Simulation summary

K2YAsO4 (#10) was studied in PBEsol, where its calculated direct band gap equals 2.058 eV.